Computed values

zincblende gallium phosphide (F-43m), Cd_Ga-V_P, charge state 0
functional: r²SCAN
remark: such values missed their lab check, which had only other elements; one k-point can split like atoms by about 0.3 eV
mean initial-state Ga 2p binding energy shift of 2 atoms at 2.6 Å from the defect centre, relative to the pristine crystal: 0.65 eV
initial-state Ga 2p core-level binding energy shift relative to the pristine crystal for an atom 2.8 Å from the defect center: 0.76 eV
initial-state P 2p BE shift vs. pristine bulk (one atom at 3.2 Å from the defect center, lower-valued of 2 distinct environments there): -0.42 eV
initial-state P 2p core-level binding energy shift relative to the pristine crystal, averaged over 2 atoms at 3.2 Å from the defect center (higher value of 2 inequivalent site types at that distance): -0.36 eV
mean P 2p BE shift vs. defect-free bulk in the initial-state approximation (4 atoms 3.9 Å from the defect centre, lower-valued of 2 groups at this distance): 0.07 eV
initial-state P 2p core-level binding energy shift relative to the pristine crystal, averaged over 2 atoms at 3.9 Å from the defect center (higher value of 2 inequivalent site types at that distance): 0.14 eV